DFT results

DFT-r2SCAN predicts that the barium copper arsenide BaCuAs (space group P-6m2, no. 187) has a net magnetization of 0.00 μB per atom.